W on W(110) by thermal ALD, W((CH3)3CN)2(N(CH3)2)2/O2/H2, doses: 10 Pa for 2 s then 100 Pa for 10 s then 100 Pa for 10 s, with 5 s purges
functional: a mean-field microkinetic model on RPBE//rev-vdW-DF2 (worse than guessing on published processes)
remark: this model missed its lab check; the model has no sink for the precursor's carbon, so any that stays limits growth; saturation is unsure, as dense layers rebuild the surface; no growth of W, with solid W17O47 favoured; that may be false, as this functional puts deposition too far uphill
net W loading per cycle at T = 200 °C: 0.00 atoms/nm²
net W loading per cycle at T = 300 °C: 0.00 atoms/nm²